Simulation summary

MgGa3GeN5 in C2221 / r²SCAN / formation energy -0.7 eV per atom
niobium nitride (Nb4N5) in I4/m / r²SCAN / formation energy -1.2 eV per atom
copper magnesium aluminum telluride (CuMg2AlTe4) in I-42m / r²SCAN+rVV10 / formation energy -0.7 eV per atom
potassium tin oxide (K2Sn2O3) in C2/m / r²SCAN+rVV10 / formation energy -1.6 eV per atom
calcium cobalt boride (CaCo2B2) in Fddd / r²SCAN / formation energy -0.3 eV per atom
WSb2O6 in Fmm2 / r²SCAN / formation energy -1.8 eV per atom
Ga4As4H4ICl3 in Pm / r²SCAN+rVV10 / formation energy -0.5 eV per atom
V-Co-Ni compound V2CoNi in P4/mmm / GGA-PBEsol / formation energy -0.2 eV per atom
lithium nickel chromium fluoride (LiNiCrF6) in P42nm / r²SCAN+U / formation energy -2.9 eV per atom
In2SeS in R3m / HSEsol / formation energy -0.6 eV per atom
CuAlCr2Rh2S8 in Imm2 / r²SCAN / formation energy -0.9 eV per atom
tantalum nitride (Ta4N5) in I4/m / r²SCAN / formation energy -1.3 eV per atom
BaSO3 in R3m / r²SCAN / formation energy -2.3 eV per atom; vs expt.: BaSO3 (P21/m): formation enthalpy = -282.5 kcal/mol, or -2.45 eV/atom (298 K)
Ca2ZrTiSi2O10 in P-1 / PBE0 / formation energy -3.3 eV per atom
HfTe5 in Cmcm / vdW-DF3-opt2 / formation energy -0.4 eV per atom
barium manganese gallium arsenide (Ba2Mn3GaAs4) in C222 / r²SCAN / formation energy -0.9 eV per atom
rubidium zinc iodide (Rb2ZnI4) in P21/m / r²SCAN+rVV10 / formation energy -1.3 eV per atom
Cs2HgCdZnSnSb4 in C222 / HSE / formation energy -0.3 eV per atom
Sc-Mg-Ni compound Sc2MgNi in F-43m / r²SCAN / formation energy 0.0 eV per atom
marcasite LiO2 in Pnnm / r²SCAN / formation energy -1.0 eV per atom
PtSiS in P213 / r²SCANh / formation energy -0.8 eV per atom
Ba5Bi4 in Cmce, no spin / r²SCAN+rVV10 / formation energy -1.2 eV per atom
magnesium molybdenum oxide (MgMo2O4) in Fd-3m / r²SCAN+U / formation energy -2.2 eV per atom
Pr-Zn compound PrZn2 in Imma / r²SCAN / formation energy -0.4 eV per atom
TiMo2Sb3Te4 in Fmm2 / r²SCAN+rVV10 / formation energy -0.3 eV per atom
TiRe2Al in Fm-3m / GGA-PBEsol / formation energy -0.2 eV per atom
potassium magnesium bromide (KMgBr3) in R-3 / r²SCAN+rVV10 / formation energy -1.8 eV per atom
potassium barium titanium oxide (K2BaTiO4) in Pnma / HSE06+D3 / formation energy -2.6 eV per atom
ScBeAsS in P3m1 / r²SCAN+rVV10 / formation energy -1.3 eV per atom
VWSe2S2 in P-6m2 / r²SCAN+rVV10 / formation energy -0.9 eV per atom
gold germanide (AuGe) in Pmma / r²SCAN / formation energy 0.0 eV per atom
aluminum titanium nitride (Al8Ti3N12) in P31m / r²SCAN / formation energy -1.5 eV per atom